First-principles data

| crystal | space group | system | theory | remark | result |
|---|---|---|---|---|---|
| Sb6S3Se2Te4 | Cm | isolated sheet, 2-layer stack | HSEsol | doubtful | ionization potential 5.15 eV |
| orthorhombic InS | Pnnm | - | PET-MAD-S 1.6+D3(BJ) (machine-learned potential) | - | shear modulus (Hill average) 21.55 GPa; Young's modulus (Hill average) 53.56 GPa; Poisson's ratio (Hill average) 0.242; longitudinal speed of sound in a polycrystal 3.522 km/s; transverse speed of sound in a polycrystal 2.053 km/s; elastic Debye temperature 235.6 K |
| Sr4TiCoO8 | Cmmm | - | HSE06 | - | net magnetic moment 0.07 μB per atom |
| AuCrTe2(11-20) surface | R-3m | film thickness 9.9 Å | PBEsol | - | net magnetic moment 0.76 μB per atom |
| pyrite-type FeTe2 | Pa-3 | (001) surface, 6.2 Å film | HISS | doubtful: this k-mesh is coarse for a metal | electron affinity 3.88 eV |
| La2NiZnO6 | C2/m | neutral O vacancy (V_O) (5-fold site), relative to the pure elements, supercell of 40 atoms | r2SCAN+rVV10 | doubtful: it includes the strain energy of another functional's geometry | formation energy 2.79 eV |
| YWB4 | Pbam | Hf incorporated on the Y sublattice (Hf_Y), 1 out of 8 | HSE06 | - | calculated gap between filled and empty levels 0.000 eV |
| Mn3Fe2Ge3 | Fmmm | - | rVV10 | - | volume 12.1 Å³ per atom |
| At2Br | C2 | isolated sheet, 3-layer stack | r2SCAN+D3(BJ) | - | hole mass (harmonic mean over directions) 1.100 m_e |
| Li2HgSiSe4 | I-42m | - | SevenNet-0 (machine-learned potential) | - | lowest optical phonon at the zone centre (negative if imaginary) 41.26 cm⁻¹ |
| WMoGe2Si2 | Amm2 | neutral Mo vacancy, 36-atom cell, from the pure elements | r2SCAN+SOC | doubtful: it includes the strain energy of another functional's geometry | formation energy 2.87 eV |
| VNb2TaO8(010) surface | Imm2 | film thickness 3.4 Å | r2SCAN | not the ground state | mean distance to the nearest neighbour 1.911 Å; distance between the film's outermost nuclei 2.543 Å; shortest distance between two atoms 1.850 Å |
| In5Al3Sb8 | Cm | neutral In vacancy (site 1 of 5), 48-atom cell | r2SCAN | doubtful: the moment doesn't fit the electron count, so bands are partly filled on this k-mesh | net spin moment of the cell 1.128 μB; largest spin moment on one atom 0.311 μB |
| Sc2TeSeCl2 | C2/c | - | r2SCAN+D3(BJ) | doubtful | hole mass (harmonic mean over directions) 0.472 m_e |
| Ge3Sn2Pb3 | Fmm2 | - | r2SCAN | - | density 6.854 g/cm³; mean distance to the nearest neighbour 2.651 Å; lattice constant a 8.986 Å; lattice constant b 9.062 Å; lattice constant c 12.82 Å; mean distance from Sn to its 4 nearest neighbours 2.833 Å |
| WPt3 | Pmmn | (100) surface, 4.5 Å film | PBEsol | - | density of states within about 0.2 eV of the Fermi level 0.833 states/eV per atom |
| BaAuAl6 | P4/mmm | neutral Au-on-Al antisite (5-fold site), 32-atom cell, from the pure elements | r2SCAN+SOC | - | formation energy -1.31 eV |
| orthorhombic KCN(001) surface | Pmmn | film thickness 10.5 Å | r2SCAN | - | surface energy 0.32 J/m² |
| ZrAgAl(001) surface | Cmcm | film thickness 10.8 Å | PBEsol | - | calculated band gap 0.00 eV |
| Mo3Ni | Pm-3n | neutral Mo vacancy (V_Mo), 32-atom cell, Mo-rich growth conditions | r2SCAN+SOC | - | formation energy 2.69 eV |
| Hf2AlSi2 | Immm | - | HSE06 | doubtful: it includes the strain energy of another functional's geometry | formation energy -0.69 eV per atom |
| B5N4P(100) surface | I-4 | film thickness 9.0 Å | LDA | doubtful: it includes the strain energy of another functional's geometry | surface energy 3.71 J/m² |
| InSeO3F | P-1 | - | vdW-DF3-opt1 | - | hole mass (harmonic mean over directions) 1.809 m_e |
| AuCu2In | I-4m2 | neutral antisite In on the Au sublattice (In_Au), relative to the pure elements, supercell of 36 atoms | HSE06 | doubtful: it includes the strain energy of another functional's geometry | formation energy 0.84 eV |